## scandium titanium nitride (Sc4TiN4) in I4/m, no. 87
PET-OMat-S (machine-learned potential) results
shear modulus (VRH average): 115.0 GPa
modulus of elasticity (Hill average): 279.5 GPa
C11: 325.4 GPa
C12: 88.94 GPa
C13: 84.90 GPa
C33: 302.0 GPa

## ScPt2In intermetallic in P4/mmm, no. 123
PET-MAD-S 1.6 (machine-learned potential) results
shear modulus (VRH average): 32.43 GPa
modulus of elasticity (Hill average): 90.04 GPa
C11: 153.4 GPa
C12: 137.9 GPa
C13: 114.4 GPa
C33: 167.7 GPa

## ScIn2Ga2N5 in Cm
hybrid DFT (HSE06) results
shear modulus (VRH average): 68.67 GPa
modulus of elasticity (Hill average): 180.6 GPa
Hill-averaged Poisson ratio: 0.315
longitudinal wave speed cL in a polycrystal: 6.532 km/s
polycrystalline shear wave velocity: 3.396 km/s
Debye temperature from elastic wave velocities: 475.2 K

## Pb8 S5 Se3 in Cm, no. 8
SevenNet-0 (machine-learned potential) results
shear modulus (VRH average): 21.19 GPa
modulus of elasticity (Hill average): 55.13 GPa
Hill-averaged Poisson ratio: 0.301

## Bi1 Sb3 Se6 in P2_1/m, no. 11
MACE-MPA-0 (machine-learned potential) results
shear modulus (VRH average): 8.14 GPa
modulus of elasticity (Hill average): 21.05 GPa
Hill-averaged Poisson ratio: 0.293
longitudinal wave speed cL in a polycrystal: 2.212 km/s
polycrystalline shear wave velocity: 1.198 km/s
Debye temperature from elastic wave velocities: 127.1 K

## Hg2 Mg2 S1 Se5 Zn2 in Cm, no. 8
PET-OMAD-S (machine-learned potential) results
shear modulus (VRH average): 17.02 GPa
modulus of elasticity (Hill average): 46.15 GPa
ω_max(Γ) of the simulation cell: 332.2 1/cm
mixing energy relative to Hg2Zn4SSe5 and Hg2Mg4SSe5 in the Cm structure: 5.660 meV per atom
Hill-averaged Poisson ratio: 0.356
longitudinal wave speed cL in a polycrystal: 3.698 km/s

## Sr3CaPd4P4 in Pmm2
MACE-MPA-0 (machine-learned potential) results
shear modulus (VRH average): 32.80 GPa
modulus of elasticity (Hill average): 85.82 GPa
ω_max(Γ) of the simulation cell: 277.2 1/cm
Hill-averaged Poisson ratio: 0.308
longitudinal wave speed cL in a polycrystal: 4.663 km/s
polycrystalline shear wave velocity: 2.456 km/s

## Hf7TiMo2Ir6 intermetallic in C2, no. 5
MACE-MPA-0 (machine-learned potential) results
shear modulus (VRH average): 73.60 GPa
modulus of elasticity (Hill average): 195.9 GPa
ω_max(Γ) of the simulation cell: 208.2 1/cm
mixing energy relative to Ti4MoIr3 and Hf4MoIr3 in the I4/mmm structure: 12.78 meV per atom
Hill-averaged Poisson ratio: 0.331
longitudinal wave speed cL in a polycrystal: 4.280 km/s

## Ga2 S5 Te1 in P1, no. 1
DFT (PBEsol) results
shear modulus (VRH average): 9.38 GPa
modulus of elasticity (Hill average): 24.39 GPa
ω_max(Γ) of the simulation cell: 385.4 1/cm
Hill-averaged Poisson ratio: 0.300
longitudinal wave speed cL in a polycrystal: 3.065 km/s

## Pt2AuAg3 intermetallic in P-3m1, no. 164
PET-OMat-S (machine-learned potential) results
shear modulus (VRH average): 42.22 GPa
modulus of elasticity (Hill average): 115.2 GPa
C11: 230.8 GPa
C12: 110.7 GPa
C13: 97.78 GPa
C33: 208.3 GPa

## strontium calcium indium oxide (Sr2CaIn4O9) in R32, no. 155
SevenNet-0+D3(BJ) (machine-learned potential) results
shear modulus (VRH average): 42.64 GPa
modulus of elasticity (Hill average): 114.7 GPa
C11: 200.7 GPa
C12: 109.0 GPa
C13: 69.85 GPa
C33: 212.2 GPa

## InGa4As4Sb in Cm
DFT (PBEsol) results
shear modulus (VRH average): 36.09 GPa
modulus of elasticity (Hill average): 90.59 GPa
Hill-averaged Poisson ratio: 0.255
Vickers hardness predicted by an empirical model: 5.450 GPa
longitudinal wave speed cL in a polycrystal: 4.487 km/s
polycrystalline shear wave velocity: 2.573 km/s

## Hg1 Mg1 P4 Si2 in I-4, no. 82
PET-OMAD-S+D3(BJ) (machine-learned potential) results
shear modulus (VRH average): 34.54 GPa
modulus of elasticity (Hill average): 91.21 GPa
C11: 122.3 GPa
C12: 70.25 GPa
C13: 70.05 GPa
C33: 101.3 GPa

## Al1 O3 Si1 in P-31m, no. 162
Hartree-Fock results
shear modulus (VRH average): 113.7 GPa
modulus of elasticity (Hill average): 283.7 GPa
C11: 436.3 GPa
C12: 109.6 GPa
C13: 80.98 GPa
C33: 305.0 GPa

## Cl4 Ge1 Mn1 in C2/m, no. 12
rVV10 results
shear modulus (VRH average): 11.33 GPa
modulus of elasticity (Hill average): 29.38 GPa
largest on-site spin moment: 4.482 μB
Hill-averaged Poisson ratio: 0.297

## B2 Cu2 S2 Se1 Te1 in C2, no. 5
hybrid DFT (HSE06) results
shear modulus (VRH average): 49.88 GPa
modulus of elasticity (Hill average): 126.8 GPa
mixing energy relative to CuBSSe and CuBSTe in the I212121 structure: 8.994 meV per atom
Hill-averaged Poisson ratio: 0.271
longitudinal wave speed cL in a polycrystal: 5.500 km/s
polycrystalline shear wave velocity: 3.083 km/s

## Mg3Ir2RhGa3 in P-62m
PET-OMAD-S (machine-learned potential) results
shear modulus (VRH average): 46.44 GPa
modulus of elasticity (Hill average): 124.1 GPa
C11: 206.6 GPa
C12: 110.5 GPa
C13: 101.5 GPa
C33: 134.1 GPa

## Mg3RhZn8 in R3m
PET-MAD-S 1.6 (machine-learned potential) results
shear modulus (VRH average): 47.01 GPa
modulus of elasticity (Hill average): 118.2 GPa
C11: 146.9 GPa
C12: 53.87 GPa
C13: 46.15 GPa
C33: 144.3 GPa

## Fe3Co2Pd intermetallic in P4/mmm, no. 123
MACE-MPA-0 (machine-learned potential) results
shear modulus (VRH average): 68.70 GPa
modulus of elasticity (Hill average): 182.8 GPa
C11: 244.3 GPa
C12: 121.7 GPa
C13: 168.2 GPa
C33: 217.8 GPa

## indium gallium selenide (InGaSe3) in P2_1/m, no. 11
rVV10 results
shear modulus (VRH average): 9.18 GPa
modulus of elasticity (Hill average): 24.73 GPa
Hill-averaged Poisson ratio: 0.347

## Y3Zn intermetallic in Cmmm, no. 65
PET-MAD-S 1.6 (machine-learned potential) results
shear modulus (VRH average): 27.76 GPa
modulus of elasticity (Hill average): 69.33 GPa
Hill-averaged Poisson ratio: 0.249
longitudinal wave speed cL in a polycrystal: 4.112 km/s
polycrystalline shear wave velocity: 2.378 km/s
Debye temperature from elastic wave velocities: 258.6 K

## RbLi2AcBi2 intermetallic in C2/m, no. 12
SevenNet-l3i5 (machine-learned potential) results
shear modulus (VRH average): 5.03 GPa
modulus of elasticity (Hill average): 13.43 GPa
C11: 22.95 GPa
C12: 5.32 GPa
C13: 12.37 GPa
C33: 15.56 GPa

## Co2Pt3Ni intermetallic in P4/mmm, no. 123
SevenNet-l3i5 (machine-learned potential) results
shear modulus (VRH average): 90.85 GPa
modulus of elasticity (Hill average): 240.4 GPa
C11: 390.8 GPa
C12: 126.8 GPa
C13: 178.1 GPa
C33: 293.5 GPa

## Ge9C in Imm2
PET-MAD-S 1.6 (machine-learned potential) results
shear modulus (VRH average): 49.39 GPa
modulus of elasticity (Hill average): 121.4 GPa
Hill-averaged Poisson ratio: 0.230
Vickers hardness predicted by an empirical model: 7.457 GPa
longitudinal wave speed cL in a polycrystal: 5.083 km/s
polycrystalline shear wave velocity: 3.012 km/s

## Ni6CoPt in P-6m2
EAM (force field) results
shear modulus (VRH average): 70.54 GPa
modulus of elasticity (Hill average): 188.1 GPa
ω_max(Γ) of the simulation cell: 307.1 1/cm
mixing energy relative to Ni3Pt and Ni3Co in the P63/mmc structure: -2.121 meV per atom
Hill-averaged Poisson ratio: 0.333
longitudinal wave speed cL in a polycrystal: 4.999 km/s

## Ge2 S4 Se4 Si1 Sn1 in P2, no. 3
PET-OMat-S (machine-learned potential) results
shear modulus (VRH average): 12.02 GPa
modulus of elasticity (Hill average): 28.55 GPa
ω_max(Γ) of the simulation cell: 497.2 1/cm
mixing energy relative to SnGe2SiSe8 and SnGe2SiS8 in the P2 structure: 4.376 meV per atom
Hill-averaged Poisson ratio: 0.187
longitudinal wave speed cL in a polycrystal: 2.955 km/s

## Ge1 O6 Sc1 Ta1 in P4_2nm, no. 102
SevenNet-0 (machine-learned potential) results
shear modulus (VRH average): 95.37 GPa
modulus of elasticity (Hill average): 245.7 GPa
C11: 255.2 GPa
C12: 155.6 GPa
C13: 135.5 GPa
C33: 402.5 GPa

## Rh2Co3 intermetallic in I4/mmm, no. 139
SevenNet-0 (machine-learned potential) results
shear modulus (VRH average): 67.36 GPa
modulus of elasticity (Hill average): 184.4 GPa
C11: 369.3 GPa
C12: 157.1 GPa
C13: 208.6 GPa
C33: 246.9 GPa

## Pt2Co3Ni2Al7 intermetallic in P2/m, no. 10
SevenNet-l3i5 (machine-learned potential) results
shear modulus (VRH average): 39.91 GPa
modulus of elasticity (Hill average): 111.4 GPa
ω_max(Γ) of the simulation cell: 394.1 1/cm
mixing energy relative to Pt2Ni5Al7 and Pt2Co5Al7 in the P2/m structure: -6.423 meV per atom
Hill-averaged Poisson ratio: 0.396
longitudinal wave speed cL in a polycrystal: 5.314 km/s

## TaNbW2 intermetallic in F-43m, no. 216
SevenNet-l3i5 (machine-learned potential) results
shear modulus (VRH average): 41.91 GPa
modulus of elasticity (Hill average): 118.9 GPa
C11: 301.5 GPa
C12: 213.2 GPa
C44: 40.46 GPa
Hill-averaged Poisson ratio: 0.418

## BaCu2Al intermetallic in P6_3/mmc, no. 194
PET-OMat-S (machine-learned potential) results
shear modulus (VRH average): 19.64 GPa
modulus of elasticity (Hill average): 51.62 GPa
C11: 103.1 GPa
C12: 37.95 GPa
C13: 17.83 GPa
C33: 74.41 GPa

## Zn2In4SeS7 in Pm
MACE-MPA-0+D3(BJ) (machine-learned potential) results
shear modulus (VRH average): 16.29 GPa
modulus of elasticity (Hill average): 44.04 GPa
ω_max(Γ) of the simulation cell: 377.0 1/cm
mixing energy relative to ZnIn2S4 and ZnIn2Se4 in the R3m structure: 2.366 meV per atom
Hill-averaged Poisson ratio: 0.352